Simulation summary

TiHfSi4 (P-1, no. 2), neutral vacant Si site (next to 2 Hf, 2 Si and 4 Ti), 36-atom host supercell, chemical potentials taken from the elemental phases
functional: DFT-PBEsol
E_f: 0.96 eV

NbW3S4Se4 (P3m1), neutral W vacancy (site 2 of 3), 36-atom cell, from the pure elements
functional: DFT (LDA)
remark: doubtful: it includes the strain energy of another functional's geometry
E_f: 5.54 eV

Al6GaPAs6 (P1, no. 1), neutral P on the As site (site 6 of 6), 28-atom host supercell, chemical potentials taken from the elemental phases
functional: SevenNet-0 (machine-learned potential)
E_f: -0.25 eV

vacancy-ordered double perovskite cesium hexachlorostannate (Fm-3m, no. 225), neutral vacant Cl site, 36-atom host supercell, chemical potentials taken from the elemental phases
functional: DFT-PBEsol
E_f: 2.23 eV

Ge2Si5 (Cm, no. 8), neutral vacant Ge site (site 3 of 4), silicon-rich, 42 atoms/cell
functional: DFT-PBE
remark: doubtful: it includes the strain energy of another functional's geometry
E_f: 2.56 eV

pyrite-type NiAs2 (Pa-3), neutral Ni-on-As antisite, 24-atom cell, As-rich
functional: SevenNet-0 (machine-learned potential)
E_f: 1.64 eV

Sc3In2N5 (C2/m), neutral N vacancy (site 1 of 3), 30-atom cell, from the pure elements
functional: DFT (LDA)
remark: doubtful: it includes the strain energy of another functional's geometry
E_f: 3.28 eV

AlZr2N (P63/mmc, no. 194), neutral vacant Al site, 32-atom host supercell, chemical potentials taken from the elemental phases
functional: revPBE
remark: doubtful: it includes the strain energy of another functional's geometry
E_f: 2.96 eV

HfTiO4 (hafnium titanate) (Pmc21, no. 26), neutral native O interstitial, 24-atom host supercell, chemical potentials taken from the elemental phases
functional: SevenNet-l3i5 (machine-learned potential)
E_f: 0.92 eV

WS2 (tungsten disulfide), neutral S on the W site in a sheet, tungsten-rich, 36 atoms/cell
functional: DFT-PBE
E_f: 7.23 eV

ZnMg2O3 (P2/m, no. 10), neutral vacant O site (site 3 of 4), 24-atom host supercell, chemical potentials taken from the elemental phases
functional: SevenNet-l3i5 (machine-learned potential)
E_f: 5.64 eV

MoW2N3 (P-6m2, no. 187), neutral C in an interstitial position, 24-atom host supercell, chemical potentials taken from the elemental phases
functional: DFT-PBE
remark: doubtful: it includes the strain energy of another functional's geometry
E_f: 4.25 eV